DFT results

| compound | symmetry | functional | remark | ΔE_mix vs. R-3m Pb₂TeS and R-3m Pb₂SeS [meV per atom] |
|---|---|---|---|---|
| Pb₆TeSe₂S₃ | #12 | DFT (LDA) | doubtful: it includes the strain energy of another functional's geometry | 7.279 |